Computed values

| Formula | Space group | System | Theory | Remark | Average electron effective mass [m_0] |
|---|---|---|---|---|---|
| Cs2NaAlCl6 | Fm-3m | -3% biaxial strain in the (001) plane | PBE+D3(BJ) | - | 0.44 |
| AlGa2InO6 | R3 | under uniaxial strain of -2.25% in the [1-100] direction, other dimensions fixed | PBE+D3(BJ) | - | 0.27 |
| SSeW | P-6m2 | -1% (0001) biaxial strain | GFN1-xTB (tight binding) | doubtful | 0.63 |
| Li5O5Ta | C2/m | -0.8% [100] uniaxial strain | optB88-vdW | - | 0.98 |
| CsF6HfTl | P3m1 | - | GGA-PBE | doubtful | 1.06 |
| yttrium niobate | P-4m2 | - | TPSS | doubtful | 0.60 |
| Mo3S4Se4W | P3m1 | +3.6% shear deformation between [11-20] and [1-100] | rev-vdW-DF2 | doubtful: the gap is so narrow that the bands may be inverted | 0.64 |
| LuO3Sc | P3m1 | - | revPBE | - | 1.06 |